Calculated properties

1. monoclinic ordered Mg0.75Zn0.25O in Cm, monoclinic, Au on the Mg site (Au_{Mg}) (site 1 of 3), 1 in 12: MS0 net spin magnetisation per cell 0.999 μB, maximum atom-resolved spin moment 0.375 μB
2. rhombohedral Pt3Ni5 in R3m, rhombohedral, Ag on the Ni site (Ag_{Ni}) (site 3 of 5), 5% Ag: GGA-PBEsol (remark: doubtful: differences from other cells or methods may come from unequal k-meshes, smearings or other settings) net spin magnetisation per cell 15.96 μB